Computed values

According to r²SCANh, the neutral Ag vacancy in Rb5AgSb2 [R-3m] (32-site supercell) (remark: doubtful) has a calculated maximum gap around the Fermi energy of 0.731 eV and a calculated energy gap between occupied and unoccupied states of 0.731 eV.

At the DFT (PBEsol) level, the neutral Te vacancy (site 7 of 7) in CdHgZn5Te7 [R3m] (42-site supercell) shows a calculated maximum gap around the Fermi energy of 0.582 eV and a calculated energy gap between occupied and unoccupied states of 0.582 eV.

According to LC-ωPBE, a neutral V vacancy (site 2 of 2) in Cs2NaVF6 [R-3m] (40-atom cell) (remark: doubtful) has a calculated maximum gap around the Fermi energy of 1.520 eV.

At the B1WC level, neutral Te on the Pb site (site 2 of 3) in Pb3CdSn3Te7 [P1] (28-site supercell) shows a calculated maximum gap around the Fermi energy of 0.694 eV and a calculated energy gap between occupied and unoccupied states of 0.694 eV.

At the r²SCAN+D3(BJ) level, BaSeS [Cmcm] shows a calculated maximum gap around the Fermi energy of 1.313 eV and a calculated energy gap between occupied and unoccupied states of 1.313 eV.

According to hybrid DFT (HSE06), a substitutional Se impurity at the Cl site in a sheet of CaZnAsCl (1 out of 8) has a calculated maximum gap around the Fermi energy of 1.637 eV and a calculated energy gap between occupied and unoccupied states of 0.000 eV.

According to DFT (r2SCAN), a substitutional Cl impurity at the S site (2-fold site) in KAsS3 [P1] (1 out of 18) has a calculated maximum gap around the Fermi energy of 1.746 eV and a calculated energy gap between occupied and unoccupied states of 0.408 eV.

In experiments on undoped YVO4 (I41/amd), the band gap is 3.8 eV. At the hybrid DFT (HSE06) level, Cd substituting for Y in scheelite-type YVO4 [I41/a] (1 in 4) shows a calculated maximum gap around the Fermi energy of 3.521 eV, a calculated energy gap between occupied and unoccupied states of 0.236 eV, a total magnetization of the cell of 1 Bohr magnetons and a maximum local spin moment of 0.272 Bohr magnetons.